Simulation summary

According to r2SCAN, OTi6 in P-31c, no. 163 has an elongation of the equilibrium shape of 1.02, a flatness of the equilibrium shape of 1, a share of the equilibrium shape on its main form of face of 39 %, a mean surface energy of the equilibrium shape of 2.179 J/m², a formation energy of a 5 nm particle of -0.625 eV per atom and a sphericity of the equilibrium shape of 0.95.